Computed values

shorted capacitor of wurtzite AlN (0001) on Pt(111) and under Ti-ended TiN(111), 8 cation planes thick, fcc Pt and rock-salt TiN strained to fit the film, abrupt single-domain model, polarized toward the top interface, at the interface that the polarization points toward by r2SCAN+rVV10 (remark: not checked against measurements; an electrode reconstructed; the film reconstructed here) -> areal density of contacts from the film's Al to the electrode's Ti 36.0 per nm², shortest length of contacts from the film's Al to the electrode's Ti 2.87 Å, mean length of contacts from the film's Al to the electrode's Ti 2.87 Å